cyclo[CH(O)CHCHCHCH]* → CHCHCHCH(CH)O* on Mo(111); r²SCAN+rVV10//rev-vdW-DF2 (remark: the same calculation in rev-vdW-DF2 missed its lab check); activation energy from the adsorbed reactant 0.91 eV
dissociation of adsorbed C₂H₄ into 2 adsorbed CH₂ on Ru(0001); r²SCAN+rVV10//rev-vdW-DF2 (remark: the same calculation in rev-vdW-DF2 missed its lab check); activation energy from the adsorbed reactant 1.02 eV; transition-state energy relative to the gas-phase reactant -0.70 eV